{"compound": "ordered Mg0.5Zn0.5Ga", "space_group": "Cmcm", "method": "r2SCAN", "Zn–Ga nearest-neighbor distance [angstrom]": 2.56, "Mg–Zn nearest-neighbor distance [angstrom]": 2.91}
{"compound": "Zr15VO32", "space_group": "P1", "method": "r2SCAN+U", "effective mass of electrons [m_e]": 38.00}
{"compound": "Cu3Mg3(AsO4)4", "space_group": "P21/c", "method": "r2SCAN shifted to the HSE06 gap", "refractive index at 589 nm in a direction 10° from the a axis": 1.74, "real part of the refractive index for E ∥ b at 589 nm": 1.80, "principal refractive index at 589 nm (axis inclined 12° to c)": 1.85}
{"compound": "Sc4TiRh5", "space_group": "P4/mmm", "method": "r2SCAN", "V_zz at the Ti nucleus [×10²¹ V/m²]": 0.73, "asymmetry parameter of the electric field gradient at Ti": 0.00, "magnitude of e²qQ/h at the Ti site [MHz]": 4.37, "frequency of the uppermost Ti NQR line [MHz]": 0.937}